Calculated properties

Crystal; Case; Method; Remark; C_Q(¹⁷O) [MHz]; EFG asymmetry parameter η
reduced-density amorphous InGaZnO4 (ρ = 5.24 g cm⁻³); "O atom (bonded to 2 In and 1 Ga; 3.67 Å from the defect) at an O vacancy holding one H (charge +1; as H on metal; the missing O was bonded to 1 Ga and 2 Zn; nearest metals Ga at 1.6 Å, Zn at 2.0 Å, Zn at 2.1 Å, Zn at 3.4 Å and Ga at 3.6 Å)"; r2SCAN; "such values missed their lab check; a learned potential made the glass"; 4.03; 0.85